Task: estimate the r²SCAN result for a neutral Ni-on-Ir antisite (Ni_Ir) in IrCoNi₂Al₄ [No. 166] (32-site supercell).
Answer: density of states within about 0.4 eV of the Fermi level 0.356 states/eV per atom, spin polarisation near the Fermi level -14.32 %, net spin moment of the cell 6.959 μB and largest spin moment on one atom 1.287 μB

Task: estimate the BLYP result for A15 Mo₃Ir.
Answer: density of states within about 0.4 eV of the Fermi level 1.220 states/eV per atom

Task: estimate the GGA-PBEsol result for Pd5Cd [P4/mmm].
Answer: density of states within about 0.4 eV of the Fermi level 1.216 states/eV per atom

Task: estimate the r2SCAN-L result for Zn at the Co position (Zn_Co) (6-fold site) in Co₂Al₅ [No. 194] (1/8 substitution).
Answer: density of states within about 0.4 eV of the Fermi level 0.324 states/eV per atom

Q: What does r2SCAN+rVV10 give for Co₃AlSi₅ [No. 15]?
A: The density of states within about 0.4 eV of the Fermi level is 0.455 states/eV per atom.

Q: What does MGGAC give for a neutral S vacancy (V_S) (site 2 of 8) in WTiMo₂S₈ [No. 156] (36-site supercell)?
A: The density of states within about 0.4 eV of the Fermi level is 0.175 states/eV per atom.

Q: What does rSCAN give for TiV₂SnO [No. 63]?
A: The density of states within about 0.4 eV of the Fermi level is 0.637 states/eV per atom.

Q: What does HSE give for TiMnAl2 [P4/mmm]?
A: The density of states within about 0.4 eV of the Fermi level is 0.376 states/eV per atom, the spin polarisation near the Fermi level is -29.19 % and the largest spin moment on one atom is 3.651 μB.

Q: What does GGA-PBEsol give for Sn substituting for Pt in Pt3Bi2Se2 [I213] (1 in 12)?
A: The density of states within about 0.4 eV of the Fermi level is 0.310 states/eV per atom.

Q: What does GGA-PBEsol give for a neutral vanadium vacancy (Vac_V) (site 2 of 2) in RbVSe₂ [No. 70] (32-site supercell)?
A: The density of states within about 0.4 eV of the Fermi level is 0.423 states/eV per atom, the spin polarisation near the Fermi level is -19.15 %, the net spin moment of the cell is 2.985 μB and the largest spin moment on one atom is 0.642 μB.

Task: estimate the HSE result for Ba₂Fe₃CuGa₁₀ [No. 8].
Answer: density of states within about 0.4 eV of the Fermi level 0.314 states/eV per atom, spin polarisation near the Fermi level -12.04 % and largest spin moment on one atom 2.903 μB

Task: estimate the OFR2 result for Ta at the Ti position (Ta_Ti) in TiNb₂Ga₂ [No. 127] (1/6 substitution).
Answer: density of states within about 0.4 eV of the Fermi level 0.706 states/eV per atom

Q: What does HSE give for Ti at the Hf position (Ti_Hf) in HfPd₂Cu [No. 59] (1/8 substitution)?
A: The density of states within about 0.4 eV of the Fermi level is 0.335 states/eV per atom.

Q: What does DFT-LDA give for Ta at a substitutional site (Ta_Fe) in α-Fe (12.5% Ta substitution)?
A: The density of states within about 0.4 eV of the Fermi level is 0.692 states/eV per atom, the spin polarisation near the Fermi level is 0.62 %, the net spin moment of the cell is 14.43 μB and the largest spin moment on one atom is 2.571 μB.

Task: estimate the BEEF-vdW result for neutral H at an interstitial site (Hᵢ) in LaCoC [No. 131] (24-site supercell).
Answer: density of states within about 0.4 eV of the Fermi level 0.653 states/eV per atom

Task: estimate the vdW-DF2 result for a neutral Pd-on-Zn antisite (Pd_Zn) in Sr₂PdZn [No. 160] (28-site supercell).
Answer: density of states within about 0.4 eV of the Fermi level 0.619 states/eV per atom

Task: estimate the HSE result for Pd3AuBi6Sb2 [R-3].
Answer: density of states within about 0.4 eV of the Fermi level 0.369 states/eV per atom

Task: estimate the GGA-PBEsol result for Au substituting for Ag in Ti3Ag [P4/nmm] (1 in 8).
Answer: density of states within about 0.4 eV of the Fermi level 1.149 states/eV per atom

Q: What does GGA-PBEsol give for a neutral C vacancy (V_C) (next to 5 Hf and 1 Nb) in Hf₃NbC₄ [No. 65] (32-site supercell)?
A: The density of states within about 0.4 eV of the Fermi level is 0.231 states/eV per atom.

Q: What does HSE give for Mg at the Zn position (Mg_Zn) (next to 12 Zn) in PdZn₇ [No. 225] (1/28 substitution)?
A: The density of states within about 0.4 eV of the Fermi level is 0.218 states/eV per atom.

Task: estimate the GGA-PBEsol result for Ta3Sn [P4/mmm].
Answer: density of states within about 0.4 eV of the Fermi level 0.698 states/eV per atom

Task: estimate the vdW-DF3-opt2 result for Pb at the Sn position (Pb_Sn) in Zr₅Sn₃C [No. 193] (1/12 substitution).
Answer: density of states within about 0.4 eV of the Fermi level 0.567 states/eV per atom

Task: estimate the HSE06+D3(BJ) result for Nb at the Ta position (Nb_Ta) in TaWS₄ [No. 59] (1/4 substitution).
Answer: density of states within about 0.4 eV of the Fermi level 0.293 states/eV per atom

Q: What does LAK give for Sc₁₀Ga₃As₃ [No. 189] (remark: doubtful: the average over energy may be far from the value at the Fermi level itself, and can even change the other way)?
A: The density of states within about 0.4 eV of the Fermi level is 0.584 states/eV per atom.